[B3LYP-D4/C-PCM with no outer waters] aqueous [Bi(C4H3O6)(H2O)3], roughly octahedral, singlet, ligand bound by 1 alcohol O and 2 carboxyl O, protonated at alcohol O; ligand, in any protonation state: L-tartrate: bond length from Bi to the ligand's alcohol O = 2.166 Å, shortest bond length from Bi to the ligand's carboxyl O = 2.295 Å, longest bond length from Bi to the ligand's carboxyl O = 2.307 Å, shortest bond length from Bi to water = 2.570 Å, longest bond length from Bi to water = 2.706 Å